Simulation summary

gaseous ReS2⁻, triplet, anion of: rhenium disulfide | ωB97X-D3(BJ) | zero-point energy: 0.071 eV
Ca$_{2}$N (space group R$\bar{3}$m, #166) | PBEsol + Boltzmann transport with electron-phonon scattering (remark: the same calculation in r2SCAN missed its lab check on Hall coefficients for a constant mean free path; without dispersion, so weakly bound layers or chains may lie too far apart; so anisotropic that a polycrystal's value can lie far from the mean) | low-field Hall coefficient R$_{0}$ for H ∥ a at T = 295 K: -9.93 ×10⁻¹⁰ m³/C | ordinary Hall coefficient R$_{0}$ in the low-field limit (T = 295 K, H ∥ c, negative for electrons): -4.60 ×10⁻¹⁰ m³/C | direction-averaged ordinary low-field Hall coefficient R$_{H}$ at 295 K (negative for electrons): -8.15 ×10⁻¹⁰ m³/C | Hall mobility μ$_{H}$ limited by electron-phonon scattering (T = 295 K, from orientationally averaged quantities): 75 cm²/Vs
Y-doped m-HfO$_{2}$ (P21/c), 12.5 cat% Y, with 3.12% compensating O vacancies, epitaxially strained to the (111) plane of the polar phase at +2% biaxial strain, in its own lowest-energy orientation, single Hf$_{28}$Y$_{4}$O$_{62}$ SQS | LDA (remark: not checked against measurements) | shortest pseudocubic lattice parameter: 4.951 Å | intermediate pseudocubic lattice constant: 5.076 Å | largest pseudocubic lattice parameter: 5.278 Å
amorphous Al$_{2}$O$_{3}$ at zero adsorbate coverage, reaction Al* + 3 HCl(g) + TMEDA(g) → Al vacancy holding 3 H + AlCl3(TMEDA)(g) (TMEDA = tetramethylethylenediamine) at a top Al atom (originally bonded to 3 O), surface unit cell of 1.11 nm² | rev-vdW-DF2//r2SCAN+rVV10 (remark: not checked against measurements; one patch of a glass that a learned potential made) | overall reaction energy, normalized per atom removed: -3.60 eV